Q: What does r2SCAN give for orthorhombic Y$_5$C$_3$P (Cmcm)?
A: The mass per unit volume is 4.89 g/cm3, the energy above the convex hull of competing phases is 27 meV atom⁻¹, the crystal binding energy relative to isolated atoms is 5.94 eV per atom and the N(E$_F$) is 0.28 per eV per atom.

Task: estimate the r2SCAN result for orthorhombic lanthanum yttrium gallium oxide (LaY$_2$GaO$_6$) (Ibca).
Answer: mass per unit volume 5.47 g/cm3, energy above the convex hull of competing phases 171 meV atom⁻¹ and crystal binding energy relative to isolated atoms 6.46 eV per atom

Task: estimate the r2SCAN result for tetragonal Fe-Ni-Ir compound Fe$_2$Ni$_2$Ir (I4/mmm).
Answer: mass per unit volume 11.63 g/cm3, energy above the convex hull of competing phases 53 meV atom⁻¹, crystal binding energy relative to isolated atoms 5.26 eV per atom and N(E$_F$) 0.42 per eV per atom

Q: What does r2SCAN+rVV10 give for rhombohedral iron aluminum antimonide (Fe$_2$AlSb) (R$\bar{3}$m)?
A: The mass per unit volume is 6.41 g/cm3, the energy above the convex hull of competing phases is 45 meV atom⁻¹, the crystal binding energy relative to isolated atoms is 4.22 eV per atom and the N(E$_F$) is 0.37 per eV per atom.

Q: What does r2SCAN give for rhombohedral gold tin germanide (AuSn$_5$Ge) (R3m)?
A: The mass per unit volume is 6.72 g/cm3, the energy above the convex hull of competing phases is 92 meV atom⁻¹, the crystal binding energy relative to isolated atoms is 3.32 eV per atom and the N(E$_F$) is 0.39 per eV per atom.

Q: What does r2SCAN+rVV10 give for monoclinic SnGe$_2$Sb (P2$_1$/m)?
A: The mass per unit volume is 5.73 g/cm3, the energy above the convex hull of competing phases is 41 meV atom⁻¹, the crystal binding energy relative to isolated atoms is 3.56 eV per atom and the N(E$_F$) is 0.04 per eV per atom.

Q: What does r2SCAN+rVV10 give for monoclinic iridium vanadium oxide (Ir$_2$VO$_7$) (P2$_1$/c)?
A: The mass per unit volume is 8.76 g/cm3, the energy above the convex hull of competing phases is 44 meV atom⁻¹, the crystal binding energy relative to isolated atoms is 5.44 eV per atom and the N(E$_F$) is 0.39 per eV per atom.

Task: estimate the r2SCAN result for orthorhombic strontium technetium arsenide (SrTcAs$_2$) (Imm2).
Answer: mass per unit volume 6.21 g/cm3, energy above the convex hull of competing phases 87 meV atom⁻¹, crystal binding energy relative to isolated atoms 4.16 eV per atom and N(E$_F$) 0.33 per eV per atom

Q: What does r2SCAN give for Cu2NiIn (Pmmn)?
A: The mass per unit volume is 9.37 g/cm3, the energy above the convex hull of competing phases is 81 meV atom⁻¹, the crystal binding energy relative to isolated atoms is 3.74 eV per atom and the N(E$_F$) is 0.36 per eV per atom.

Q: What does r2SCAN+rVV10 give for ZnRh2SiS6 (Imm2)?
A: The mass per unit volume is 4.64 g/cm3, the energy above the convex hull of competing phases is -5 meV atom⁻¹ and the crystal binding energy relative to isolated atoms is 4.41 eV per atom.

Q: What does r2SCAN give for tetragonal MgB$_2$O$_4$ (I422)?
A: The mass per unit volume is 3.18 g/cm3, the energy above the convex hull of competing phases is 225 meV atom⁻¹ and the crystal binding energy relative to isolated atoms is 6.17 eV per atom.

Q: What does r2SCAN+U give for cubic copper magnesium oxide (Cu$_2$MgO$_4$) (Fd$\bar{3}$m)?
A: The mass per unit volume is 5.01 g/cm3 and the energy above the convex hull of competing phases is 78 meV atom⁻¹.

Q: What does r2SCAN+rVV10 give for monoclinic lithium calcium copper telluride (Li$_3$CaCuTe$_3$) (P2$_1$/m)?
A: The mass per unit volume is 4.43 g/cm3, the energy above the convex hull of competing phases is 40 meV atom⁻¹ and the crystal binding energy relative to isolated atoms is 3.46 eV per atom.

Q: What does r2SCAN+U give for orthorhombic yttrium platinum gallium oxide (YPtGaO$_5$) (P2$_1$2$_1$2$_1$)?
A: The mass per unit volume is 8.17 g/cm3.

Task: estimate the r2SCAN result for CaCo3Cu5 (Amm2).
Answer: mass per unit volume 7.34 g/cm3, energy above the convex hull of competing phases 48 meV atom⁻¹, crystal binding energy relative to isolated atoms 4.00 eV per atom and N(E$_F$) 0.53 per eV per atom

Task: estimate the r2SCAN result for tetragonal chromium niobium tungsten oxide (CrNb$_5$WO$_4$) (P4/mmm).
Answer: mass per unit volume 8.76 g/cm3, energy above the convex hull of competing phases 150 meV atom⁻¹, crystal binding energy relative to isolated atoms 6.47 eV per atom and N(E$_F$) 0.41 per eV per atom